First-principles data

transition-state theory on rev-vdW-DF2//r2SCAN+rVV10 predicts that the reaction C3H9Si* + H2 → C3H10Si + H* at a full inhibitor layer of hexamethyldisilazane (bound by SiMe3(NHSiMe3) + H* → SiC3H9* + SiC3H11N; 0.7 per nm²) on methylated amorphous SiO2 (a model of SiOCH), with 2.8 Si-CH3 and 1.4 OH per nm² (1.45 nm² cell, gas at 10 Pa) (remark: r2SCAN+rVV10 missed its lab check on layers' densities and losses; one patch of a glass that a learned potential made; the slab may have a lower form) has a log10 of the net rate per site in s⁻¹, ignoring competing reactions (150 °C) of -27.5, a log10 of the net rate per site in s⁻¹, ignoring competing reactions (250 °C) of -21.8, a log10 of the net rate per site in s⁻¹, ignoring competing reactions (350 °C) of -17.8 and a log10 of the net rate per site in s⁻¹, ignoring competing reactions (450 °C) of -15.0.

harmonic transition-state theory on RPBE//rev-vdW-DF2 gives the reaction CCHCHCHC* → CHCHC* + CHC* on Si-terminated TaSi2(10-12) (remark: the surface itself rearranges) a log10 of the forward rate constant in s⁻¹ (200 °C) of 3.7, a log10 of the forward rate constant in s⁻¹ (300 °C) of 5.4, a log10 of the forward rate constant in s⁻¹ (400 °C) of 6.5 and a log10 of the backward rate constant in s⁻¹ (300 °C, per site at unit coverages) of -0.5.

HISS gives a Si dangling bond (backed by two Ge and one O) near the interface of HfO2/SiO2 on Si0.75Ge0.25(001) strained to Si (0.4 Å into the Si0.75Ge0.25 from interface 4, the lower (001) face of Si0.75Ge0.25 against SiO2, total charge 0, reaction: among the atoms of Si• + H2S, a step that breaks Hf-S and forms Si-S and Hf-H) (remark: one path at one site in one model; a more direct path may be much lower; not checked against measurements) an energy of the transition state relative to the neutral dangling bond alone and H2S in the gas of 0.33 eV.

r2SCAN+rVV10 predicts that the band of the antisymmetric C-H stretch of CH3 bonded to N (the higher in wavenumber of 2 such; 3 modes per cell) at the reacting site after the step Si-H* + Hf(NMe2)4 → Si-Hf(NMe2)3* + HNMe2 on (2×1)-reconstructed Si0.5Ge0.5(100) surface with each dimer atom capped by a single H (1.2 nm² surface cell) (remark: one random arrangement of the alloy; the product may have lower forms) has a harmonic wavenumber of the band's lowest mode of 3080 cm-1 and a harmonic wavenumber of the band's highest mode of 3085 cm-1.

harmonic transition-state theory on rev-vdW-DF2 predicts that RuF2* → RuF* + F* on Ru(0001) (remark: this method missed its lab check on barriers) has a log10 of the forward rate constant in s⁻¹ (200 °C) of 11.4, a log10 of the forward rate constant in s⁻¹ (300 °C) of 11.7, a log10 of the forward rate constant in s⁻¹ (400 °C) of 11.9 and a log10 of the backward rate constant in s⁻¹ (300 °C, per site at unit coverages) of 7.8.

PBE0-D3(BJ)//ωB97X-D3(BJ) gives TaO2⁺ formation from gas-phase TaO2F (e⁻ + TaO2F → TaO2⁺ + F + 2e⁻) (remark: not checked against measurements) a thermochemical threshold energy at 0 K of 14.54 eV.

r2SCAN-D4//PBE0-D3(BJ) gives the gas-phase reaction ZnCl(OCH2CF3) → ZnCl + OCH2CF3 (remark: not checked against measurements) a bond dissociation enthalpy at 298 K of 343.9 kJ/mol.

harmonic transition-state theory on optB88-vdW//rev-vdW-DF2 gives the decomposition step of surface-bound cyclic C(CCH3)CCHCHCH to cyclic C(CCH3)CCCHCH plus adsorbed H on Ni/Si-terminated NiSi(111) (remark: the same calculation in rev-vdW-DF2 missed its lab check on barriers) a log10 of the forward rate constant in s⁻¹ (200 °C) of 6.2, a log10 of the forward rate constant in s⁻¹ (300 °C) of 7.4, a log10 of the forward rate constant in s⁻¹ (400 °C) of 8.2 and a log10 of the backward rate constant in s⁻¹ (300 °C, per site at unit coverages) of 2.6.